Computed values

| formula | system | theory | remark | ¹⁷O quadrupolar coupling constant C_Q [MHz] | EFG tensor asymmetry |
|---|---|---|---|---|---|
| a-InGaZnO4 at a low density of 4.75 g/cm³ | O atom (neighbours Zn at 1.90 Å (which has 4 O), In at 2.07 Å (4 O), In at 2.08 Å (5 O); 2.93 Å from the defect) at interstitial H (charge -1; as H on metal; nearest metals In at 1.8 Å, Ga at 3.0 Å, Ga at 3.0 Å, In at 3.0 Å and Zn at 3.1 Å) | HSE06 on r2SCAN geometries | such values missed their lab check; a learned potential made the glass; usually not the lowest form at this charge | 3.94 | 0.58 |